Calculated properties

When the etch step (*Ge)(*Si)(*SiH)SiF + HF(g) → (*Si)(*SiH)SiF2 + *GeH (HF breaking the Si-Ge back bond; Ge in place of one of the site's Si neighbours) on Si(100)-(2×1):H with one H on each dimer atom (surface area of 1.18 nm² per cell) is calculated with ωB97M-V//r2SCAN+rVV10 (remark: r2SCAN+rVV10 missed its lab check on barriers), the intrinsic activation energy (relative to the adsorbed reactant) is 1.67 eV, the transition-state energy vs. reactants at infinite separation is 1.31 eV and the E<sub>a</sub>,rev is 2.01 eV.
When EtSH adsorbed on hydroxylated β-Ga2O3(010), with 5.8 terminal OH and 5.8 bridging OH per nm² (molecularly adsorbed at 0.73 per nm²) is calculated with rev-vdW-DF2//r2SCAN+rVV10 (remark: not checked against measurements), the binding energy to the surface (negative if bound) is -0.72 eV.
We ran RPBE//rev-vdW-DF2 on the conversion of adsorbed RhF<sub>6</sub> and adsorbed hydrogen into adsorbed RhF<sub>5</sub> and adsorbed HF on Rh(111) (remark: this method puts whole depositions too far uphill) and found that its Δ<sub>r</sub>E for separately adsorbed species is -0.80 eV.
We ran DFT-PBEsol on interstitial S in wurtzite AlN in P63mc (in the lowest form on its migration path) (remark: not checked against measurements) and found that its lowest eigenvalue of the elastic dipole tensor in charge state 0 (positive for lattice expansion) is 19.9 eV, its middle principal value of the elastic dipole tensor P<sub>ij</sub> at q = 0 (positive = expands the crystal) is 20.3 eV and its highest principal component of the elastic dipole tensor, P<sub>max</sub> (charge state 0, positive for expansion of the host) is 29.4 eV.
We ran DFT-r2SCAN on a pair made of substitutional C on the O site and substitutional C on the O site in alpha-Al<sub>2</sub>O<sub>3</sub> (charge state +2) (remark: such values missed their lab check, which had only other elements) and found that its initial-state Al 2p core-level binding energy shift relative to the pristine crystal for an atom 1.9 Å from the defect center is 1.13 eV, its initial-state Al 2p core-level binding energy shift relative to the pristine crystal for an atom 2.3 Å from the defect center is 1.01 eV, its initial-state Al 2p core-level binding energy shift relative to the pristine crystal for an atom 2.5 Å from the defect center is 0.99 eV, its initial-state ΔE<sub>B</sub>(Al 2p), defective minus perfect crystal, for a single atom 2.6 Å from the defect centre (lower signed value of 2 site types there) is 0.81 eV, its initial-state chemical shift of the aluminum 2p binding energy, referenced to the perfect lattice, for the atom with the higher value of 2 distinct kinds lying 2.6 Å from the centre of the defect is 1.24 eV and its initial-state Al 2p core-level binding energy shift relative to the pristine crystal for an atom 2.9 Å from the defect center is 0.98 eV.
We ran HSE06 on r2SCAN geometries on a Ga atom (bonded to 4 O at 1.83 to 1.86 Å) (the lower in coupling of 2 such) in am-InGaZnO<sub>4</sub> (non-defective cell, melt-quench realization 8) (remark: such values missed their lab check; a learned potential made the glass) and found that its nuclear quadrupole coupling constant C_Q of ⁷¹Ga is 12.4 MHz.
We ran r2SCAN ΔSCF on r2SCAN+rVV10 geometries on a surface Si atom (bonded to 3 O and N; 1.9 Å below the surface's top heavy atom; one of 4 alike) of SiO<sub>2</sub>(101) (α-cristobalite, 4.9 NH<sub>2</sub> nm⁻²) (remark: its lab check passed, but had no case like this; one of several forms of this termination; the surface is metastable, as it has a lower form) and found that its Si 2p3/2 core-electron binding energy (CEBE) relative to vacuum after calibration to a single measured line is 106.82 eV, its Si 2p3/2 BE shift from the substrate signal is -0.20 eV, its Si 2p3/2 initial-state shift vs. the substrate line is -0.21 eV and its final-state relaxation term in BE(Si 2p3/2) − BE(substrate Si 2p3/2) is 0.01 eV.
We ran HSE06 (partly with r2SCAN force constants) + T-matrix and Boltzmann transport on substitutional Zn on the Sn site in rutile SnO<sub>2</sub> in P4<sub>2</sub>/mnm (direction-averaged, q = -2, n<sub>def</sub> = 1e20 cm⁻³, carrier-phonon scattering not included) (remark: the same calculation in r2SCAN missed its lab check on dopants that give free carriers; the defect's scattering is probably a little low; the change in the bonds probably reaches beyond the atoms calculated) and found that its k<sub>L</sub> (T = 300 K, boundary scattering length 20 nm) is 10.9 W/(m K), its k<sub>L</sub> (T = 300 K, boundary scattering length 100 nm) is 20.0 W/(m K) and its k<sub>L</sub> (T = 300 K, boundary scattering length 1000 nm) is 31.4 W/(m K).
When an N atom (bonded to 3 F, and to Hf of the surface) of intact adsorbed NF3 on OH-terminated m-HfO<sub>2</sub>(-111) (terminal OH: 2.3 nm⁻², bridging OH: 2.3 nm⁻²) (areal coverage of 0.76 per square nanometer) is calculated with r2SCAN+rVV10 (remark: at best metastable, as a reacted form is lower), the length of the shortest nitrogen–fluorine bond is 1.36 Å, the N-F bond length (max) is 1.39 Å, the N–Hf bond length to the surface is 2.71 Å and the height along the surface normal, measured from the adsorbate-free slab's topmost heavy atom is 0.8 Å.
When NbI<sub>3</sub>(ads) → NbI<sub>2</sub>(ads) + I(ads) on Si-terminated NbSi<sub>2</sub>(10-12) is calculated with harmonic transition-state theory on RPBE//rev-vdW-DF2 (remark: the surface itself rearranges), the log10 of the rate constant of the forward reaction in s⁻¹ at 200 °C is 10.8, the log10 of the rate constant of the forward reaction in s⁻¹ at 300 °C is 11.1, the log10 of the rate constant of the forward reaction in s⁻¹ at 400 °C is 11.3 and the common logarithm of the rate constant of the back reaction in s⁻¹ per site, at 300 °C and unit coverages is 11.7.
When substitutional Zn on the Ga site in cubic GaP (atoms exchanged with reservoirs of the pure elements) is calculated with r2SCAN with HSE06 band edges (remark: not checked against measurements), the energy of defect formation with the Fermi level at the gap centre is 0.28 eV and the thermodynamically stable charge state at E<sub>F</sub> = E<sub>VBM</sub> + E<sub>g</sub>/2 is -1 e.
We ran DD-r2SCAN + one-dimensional multiphonon theory with HSE06 coupling on F on C's site next to a vacancy of Si in 4H-SiC in P63mc (on the hexagonal site of Si and the quasi-cubic site of C, net spin 1 μB at charge +2 and 2 μB at charge +1) (remark: may be a broken-symmetry spin state; such values missed their lab check badly, and real capture can be far faster) and found that its direct NMP hole capture cross section, 300 K, charge state +1 is 4.2e-20 cm².
We ran scalar-relativistic Hartree-Fock on an isolated system of one neutral potassium atom and one neutral cadmium atom (state: lowest found, energy reference: free atoms) (remark: not checked against measurements) and found that its interatomic potential at 0.6 Å is 959.8 eV, its interatomic potential at 0.7 Å is 563.2 eV, its interatomic potential at 0.8 Å is 338.4 eV, its interatomic potential at 0.9 Å is 213.5 eV, its interatomic potential at 1 Å is 141.0 eV and its interatomic potential at 1.1 Å is 96.18 eV.
We ran harmonic transition-state theory on optB88-vdW//rev-vdW-DF2 on SiClI<sub>3</sub>(ads) → SiClI<sub>2</sub>(ads) + I(ads) on Si-terminated Mo<sub>3</sub>Si(110) (remark: the same calculation in rev-vdW-DF2 missed its lab check on barriers; the barrier may be too low, as DFT didn't follow the whole path) and found that its log10 of the rate constant of the forward reaction in s⁻¹ at 200 °C is 11.0, its log10 of the rate constant of the forward reaction in s⁻¹ at 300 °C is 11.3, its log10 of the rate constant of the forward reaction in s⁻¹ at 400 °C is 11.5, its common logarithm of the rate constant of the back reaction in s⁻¹ per site, at 300 °C and unit coverages is 5.9 and its log10 of the reaction probability per gas-surface collision at 300 °C is 0.0.
We ran ωB97M-V//ωB97X-D3(BJ) on the gas-phase dissociation Zr(OMe)⁻ → Zr⁻ + OCH3 (remark: not checked against measurements; an atom's spin-orbit lowering may be too small) and found that its D(0 K) is 4.77 eV.
We ran r2SCAN+rVV10 on one CH4 molecule in hydrogenated amorphous silicon carbonitride (SiCN:H) with 39% H (modelled as Si36N22C28H54) (at one cell's bottleneck, centred 1.97 Å from the nearest atom of the undisturbed glass, closest contact H to H 1.91 Å) (remark: not checked against measurements; the glass is a bond-switching model; one of the path's saddles is unconfirmed, so the barrier may be too low) and found that its percolation barrier for permeation through the glass, measured from the free gas is 0.66 eV, its diffusion barrier (highest point on the lowest-barrier path through the glass, relative to the lowest-energy site) is 0.87 eV and its zero-point energy correction to the permeation barrier is 0.11 eV.
We ran DFT-r2SCAN on a Ga atom (bonded to 5 O; 3.49 Å from the defect) at an O vacancy holding one H (charge -1; as H on metal; the missing O was bonded to 1 In and 2 Ga; nearest metals Ga at 1.4 Å, In at 1.9 Å, Ga at 2.1 Å, In at 3.4 Å and Ga at 3.5 Å) in amorphous In-Ga-Zn oxide (In:Ga:Zn = 1:4:1) (remark: not checked against measurements; a learned potential made the glass; metals trap two of the electrons, and in HSE06 such forms are almost never as stable as charge +1; without the cell's charged background, about 0.2 eV higher per unit of positive charge; with the core hole its sign may differ) and found that its initial-state Ga 1s binding energy relative to the average for gallium in the defect-free film is -0.74 eV and its Ga 1s BE shift (initial state only, same atom, defective minus pristine) is -0.26 eV.
When F on S's site beside a vacancy of S across the layer in free-standing monolayer 2H-MoS2 is calculated with dielectric-dependent range-separated hybrid r2SCAN, the equilibrium charge state at midgap is 0.00 e, the most positive stable charge state is 1 e and the lowest accessible stable charge state q is -1 e.
When the gas-phase dissociation Se(OEt)2 → Se(OEt) + OEt is calculated with B2GP-PLYP-D3(BJ)//ωB97X-D3(BJ) (remark: not checked against measurements; a structure keeps a stray imaginary mode), the bond dissociation energy D_0 is 2.40 eV.
We ran scalar-relativistic LDA on an isolated system of one neutral helium atom and one neutral lead atom (head-on impact, CM-frame energies, lowest electronic state obtained) (remark: not checked against measurements; lacks spin-orbit coupling, which matters here) and found that its closest-approach distance at 1 eV is 1.738 Å, its closest-approach distance at 3 eV is 1.506 Å, its closest-approach distance at 10 eV is 1.229 Å, its closest-approach distance at 30 eV is 0.975 Å and its closest-approach distance at 100 eV is 0.706 Å.
We ran binary-encounter-Bethe (BEB) theory on Hartree-Fock orbitals with an ωB97M-V threshold on gaseous MoCl5(NH2) (name: amidopentachloromolybdenum) (remark: not checked against measurements; Hartree-Fock's electronic state may differ from DFT's) and found that its maximum total EI cross section is 21.2 Å² and its energy of the electron-impact ionisation cross-section maximum is 74 eV.
When the reaction O-H* + MoO2Cl2 → O-MoOCl2(OH)* at a full inhibitor layer of ethanol (bound by EtOH + OH* → C2H5O* + H2O; 4.7 per nm²), less one molecule per cell, on amorphous Ta<sub>2</sub>O<sub>5</sub> with 4.7 OH/nm² (1.27 nm² supercell, gas pressure 10 Pa) is calculated with transition-state theory on r2SCAN+rVV10 (remark: not checked against measurements; one patch of a glass that a learned potential made; the product can fall back, so it assumes a further step that takes 1 s; the slab has a lower form; with estimated vibrations), the log10(net TOF / s⁻¹) at 250 °C, without competing reactions is -7.5, the log10(net TOF / s⁻¹) at 400 °C, without competing reactions is -8.9 and the log10(net TOF / s⁻¹) at 550 °C, without competing reactions is -9.8.
We ran r2SCAN-D4//ωB97X-D3(BJ) on the gas-phase dissociation Ga(tBu)2 → Ga(tBu) + tBu (remark: not checked against measurements) and found that its bond dissociation energy D_0 is 0.96 eV.
We ran LDA on r2SCAN+rVV10 geometries on a freestanding ZrO<sub>2</sub> membrane with (-111) faces and 5 cation layers, derived from the monoclinic P21/c polymorph (biaxial strain ε = -3%, bare surfaces) (remark: not checked against measurements) and found that its surface formation energy (mean of both faces, relative to the equally strained crystal) is 1.20 J m⁻², its energy above the unstrained bulk P21/c phase is 342.6 meV per cation, its ΔE<sub>bulk</sub> of the parent crystal at the same strain vs. the strain-free m-phase (P21/c) is 30.9 meV per cation and its absolute value of the vacuum-level discontinuity across the film is 0.00 eV.